Calculated properties

## BaLaIn (space group P4/nmm)
r²SCAN results
saturation magnetization: 0.016 T
spin polarisation at the Fermi level: 43 %

## Zn₇Ga₄Al (space group P3̄m1)
r²SCAN results
width of the hyperbolic region: 0.00 eV
interband ε_2 averaged over 800–2500 nm: 60

## Y₂Mg₂Cu₃ (space group C2/m)
r²SCAN results
width of the hyperbolic region: 0.00 eV
interband ε_2 averaged over 800–2500 nm: 43

## La₃MgBi₅ (space group P6₃/mcm)
r²SCAN+rVV10 results
ρλ along the worst axis: 37.1 ×10⁻¹⁶ Ω m²

## CuC₄N₂H₄Cl₂ (space group C2/m)
r²SCAN+rVV10 results
ΔH_f: -0.21 eV/atom

## Y₂Rh₃IrGa₄ (space group P4̄m2)
r²SCAN results
width of the hyperbolic region: 0.00 eV
interband ε_2 averaged over 800–2500 nm: 38

## C14H10ClN3Pt (space group C2/c)
r²SCAN with spin–orbit coupling results
SOC-induced valence-band spin splitting: 0.00 meV
k-linear spin-splitting coefficient of the valence band: 0.00 eV Å
spin splitting Δ_CB: 0.00 meV
conduction-band spin-splitting coefficient α: 0.00 eV Å

## CaIr2GaSi (space group P4/nmm)
r²SCAN results
avg. Bader charge (Ca): 1.44 e
avg. Bader charge (Ir): -1.62 e
avg. Bader charge (Ga): 0.49 e
avg. Bader charge (Si): 1.31 e